DFT results

Q: What does HSE06 hybrid DFT give for an As-for-N substitution adjacent to a Fe-for-Ga substitution in α-GaN (charge +1, spin 2, about C3v symmetry, nucleus: Ga with 4 N at 1.94 to 2.00 Å, 4.66 Å from the atom with the most spin) (remark: may be spin-contaminated; the isotropic part lacks core polarization)?
A: The principal ⁶⁹Ga hyperfine value (smallest in size) is 1.02 MHz, the principal ⁶⁹Ga hyperfine value (middle in size) is 1.02 MHz and the principal ⁶⁹Ga hyperfine value (largest in size) is 2.80 MHz.

Q: What does HSE06 hybrid DFT give for a C-for-O substitution adjacent to a S-for-O substitution in monoclinic Ga2O3 (charge +1, spin 1/2, on the O site with 3 Ga at a mean 1.91 Å and the O site with 3 Ga at a mean 1.91 Å, about C1 symmetry, nucleus: Ga with 3 O at 1.82 to 1.88 Å and 1 C at 1.94 Å, 1.94 Å from the atom with the most spin) (remark: this charge is never the stable one; the isotropic part lacks core polarization)?
A: The principal ⁶⁹Ga hyperfine value (smallest in size) is -32.7 MHz, the principal ⁶⁹Ga hyperfine value (middle in size) is -52.6 MHz and the principal ⁶⁹Ga hyperfine value (largest in size) is -55.2 MHz.

Task: estimate the HSE06 hybrid DFT result for a Ga-for-Zr substitution adjacent to a Ta-for-Zr substitution in monoclinic ZrO2 in P21/c, monoclinic (charge +1, spin 1/2, about C1 symmetry, nucleus: Ga with 6 O at 1.91 to 2.15 Å, part of the defect, 2.15 Å from the atom with the most spin) (remark: a lower, rearranged state exists; the isotropic part lacks core polarization).
Answer: principal ⁶⁹Ga hyperfine value (smallest in size) -42.1 MHz, principal ⁶⁹Ga hyperfine value (middle in size) -42.8 MHz and principal ⁶⁹Ga hyperfine value (largest in size) -44.6 MHz

Q: What does HSE06 hybrid DFT give for a S-for-P substitution adjacent to a vacant Ga site in cubic GaP (charge -1, spin 1/2, about Cs symmetry, nucleus: Ga with 4 P at 2.37 to 2.41 Å, 2.37 Å from the atom with the most spin, mean of 2 alike) (remark: the isotropic part lacks core polarization)?
A: The principal ⁶⁹Ga hyperfine value (smallest in size) is 13.7 MHz, the principal ⁶⁹Ga hyperfine value (middle in size) is 16.8 MHz and the principal ⁶⁹Ga hyperfine value (largest in size) is 41.2 MHz.

Q: What does HSE06 hybrid DFT give for a Si-for-Ga substitution adjacent to a vacant Ga site in ZB GaAs (charge 0, spin 1, about C1 symmetry, nucleus: Ga with 4 As at 2.45 to 2.47 Å, 2.45 Å from the atom with the most spin) (remark: the ground state is unsure; the isotropic part lacks core polarization)?
A: The principal ⁶⁹Ga hyperfine value (smallest in size) is -24.6 MHz, the principal ⁶⁹Ga hyperfine value (middle in size) is -30.7 MHz and the principal ⁶⁹Ga hyperfine value (largest in size) is -32.5 MHz.